At the DFT-r2SCAN level, AlB2Mg2Ni5 (space group P4/mbm) shows a plasma frequency of 4.24 eV, a rms Fermi velocity of 3.85 ×10⁵ m/s, a resistivity times mean free path of 12.0 ×10⁻¹⁶ Ω m², a lowest plasma frequency of 3.05 eV, a highest plasma frequency of 5.95 eV and a resistivity times mean free path along best axis of 6.92 ×10⁻¹⁶ Ω m². At the r²SCAN+rVV10 level, SiS2-type BeCl2 shows an electron mass (along c) of 0.55 m_e, an electron mass (along a) of 0.63 m_e and an electron mass (along b) of 0.71 m_e. According to DFT-r2SCAN, Bi2Rh2Sr (space group P21/m) has an elastic constant (C11) of 115 GPa, an elastic constant (C12) of 64.7 GPa, an elastic constant (C13) of 76.8 GPa, an elastic constant (C22) of 117 GPa, an elastic constant (C23) of 74.6 GPa and an elastic constant (C33) of 109 GPa. At the DFT-r2SCAN level, La6MgGe2S14 (space group P3) shows an elastic constant (C11) of 107 GPa, an elastic constant (C12) of 38.5 GPa, an elastic constant (C13) of 47.2 GPa, an elastic constant (C33) of 97.6 GPa, an elastic constant (C44) of 37.9 GPa and an elastic constant (C14) of -2.0 GPa. According to r²SCAN+rVV10, AsBiGa2 (space group I-42d) has a nearest neighbours (Ga–As) of 2.47 Å and a nearest neighbours (Ga–Bi) of 2.71 Å. At the r²SCAN+rVV10 level, MgMn2Te4 (space group Fd-3m) shows a site moments (Mg) of 0.03 μB, a site moments (Mn) of 4.13 μB and a site moments (Te) of -0.12 μB. At the DFT-r2SCAN level, AuBaCaPd (space group R3m) shows a reflectance (450 nm) of 49 %, a reflectance (550 nm) of 49 %, a reflectance (633 nm) of 56 % and a reflectance (650 nm) of 56 %. According to r²SCAN+rVV10, Cs8PI5 (space group I-4) has a formation energy of -1.38 eV/atom.